Crystal; Space group; Case; Method; Remark; Result
In2AlP3; #119; -; GFN1-xTB (tight binding); -; "shear modulus (Hill average) 27.84 GPa; Young's modulus (Hill average) 73.76 GPa; elastic constant C11 114.6 GPa; elastic constant C12 41.05 GPa; elastic constant C13 58.02 GPa; elastic constant C33 88.55 GPa"
LuVCd; #42; -; MACE-MPA-0 (machine-learned potential); doubtful: it relaxed to a cell whose proportions differ from the given one's by over 8%; "shear modulus (Hill average) 28.27 GPa; Young's modulus (Hill average) 74.44 GPa; Poisson's ratio (Hill average) 0.317; longitudinal speed of sound in a polycrystal 3.453 km/s; transverse speed of sound in a polycrystal 1.789 km/s; elastic Debye temperature 215.4 K"
Co7Cu3; #38; -; MEAM (force field); -; "shear modulus (Hill average) 72.17 GPa; Young's modulus (Hill average) 191.9 GPa"
CdPt7; Fm-3m; -; PET-OMat-S (machine-learned potential); -; "shear modulus (Hill average) 50.58 GPa; Young's modulus (Hill average) 140.8 GPa; elastic constant C11 257.9 GPa; elastic constant C12 196.0 GPa; elastic constant C44 70.35 GPa"
CdInAlO4; Imma; -; MACE-MPA-0 (machine-learned potential); -; "shear modulus (Hill average) 56.22 GPa; Young's modulus (Hill average) 148.9 GPa"
MnFePdNi5; Amm2; -; PET-OMat-S (machine-learned potential); -; "shear modulus (Hill average) 84.86 GPa; Young's modulus (Hill average) 218.6 GPa"
Ga4Te2SeS; #156; -; PBE+D3(BJ); -; "shear modulus (Hill average) 17.44 GPa; Young's modulus (Hill average) 43.77 GPa; elastic constant C11 81.12 GPa; elastic constant C12 21.28 GPa; elastic constant C13 13.90 GPa"
Al4P2AsSb; #8; -; GFN1-xTB (tight binding); -; "shear modulus (Hill average) 28.60 GPa; Young's modulus (Hill average) 75.55 GPa; Poisson's ratio (Hill average) 0.321; Vickers hardness (empirical estimate) 4.319 GPa; longitudinal speed of sound in a polycrystal 5.618 km/s; transverse speed of sound in a polycrystal 2.887 km/s"
LiGaTe2 (lithium gallium telluride); #160; on the lattice of LiInTe2; PET-OMat-S (machine-learned potential); -; "shear modulus (Hill average) 8.84 GPa; Young's modulus (Hill average) 21.41 GPa; elastic constant C11 32.09 GPa; elastic constant C12 13.65 GPa; elastic constant C13 2.72 GPa; elastic constant C33 17.71 GPa"
TiMo3N4; P-3m1; -; MACE-MPA-0 (machine-learned potential); -; "shear modulus (Hill average) 180.9 GPa; Young's modulus (Hill average) 470.7 GPa; elastic constant C11 618.9 GPa; elastic constant C12 270.3 GPa; elastic constant C13 249.3 GPa; elastic constant C33 795.4 GPa"
Ta3NbN4; #12; -; PET-OMat-S (machine-learned potential); -; "shear modulus (Hill average) 178.2 GPa; Young's modulus (Hill average) 456.0 GPa; highest zone-centre vibration of the computed cell 638.9 cm⁻¹; energy relative to the Imm2 order -0.585 meV/atom; Poisson's ratio (Hill average) 0.279; longitudinal speed of sound in a polycrystal 6.613 km/s"
SrSc2TiO6; #44; -; MACE-MPA-0+D3(BJ) (machine-learned potential); -; "shear modulus (Hill average) 44.17 GPa; Young's modulus (Hill average) 117.8 GPa; Poisson's ratio (Hill average) 0.333; longitudinal speed of sound in a polycrystal 6.424 km/s; transverse speed of sound in a polycrystal 3.212 km/s; elastic Debye temperature 462.7 K"
In4Al2P3N3; Cm; -; PET-OMat-S (machine-learned potential); -; "shear modulus (Hill average) 43.72 GPa; Young's modulus (Hill average) 113.1 GPa"
SnSi2; P3m1; -; PBEsol; -; "shear modulus (Hill average) 41.46 GPa; Young's modulus (Hill average) 103.5 GPa; elastic constant C11 125.9 GPa; elastic constant C12 41.38 GPa; elastic constant C13 34.57 GPa; elastic constant C33 144.9 GPa"
TaNbC; P3m1; -; PET-OMAD-S (machine-learned potential); -; "shear modulus (Hill average) 89.11 GPa; Young's modulus (Hill average) 234.2 GPa; elastic constant C11 384.8 GPa; elastic constant C12 109.5 GPa; elastic constant C13 131.9 GPa; elastic constant C33 372.8 GPa"
Mo6TiPt; Pm-3; -; PET-OMAD-S (machine-learned potential); -; "shear modulus (Hill average) 104.7 GPa; Young's modulus (Hill average) 274.9 GPa; elastic constant C11 435.9 GPa; elastic constant C12 148.5 GPa; elastic constant C44 84.58 GPa"